Computed values

formula; space group; method; calculated electronic band gap [eV]
ordered Sn0.125Si0.875; P-4m2; LDA; 0.16